Computed values

Task: estimate the MACE-MPA-0 (machine-learned potential) result for Sc3In2N5 [C2/m].
Answer: E_form -1.05 eV/atom

Q: What does DFT-LDA give for TaVC2 [R-3m] (remark: doubtful: it includes the strain energy of another functional's geometry)?
A: The E_form is -0.55 eV/atom.

Q: What does r²SCAN give for Hf2 K1 Lu1 Se6 [Amm2] (remark: doubtful: it includes the strain energy of another functional's geometry)?
A: The E_form is -1.42 eV/atom.

Task: estimate the GGA-PBE result for Hf1 Mn1 Si1 [Cmcm] (remark: doubtful: it includes the strain energy of another functional's geometry).
Answer: E_form -0.66 eV/atom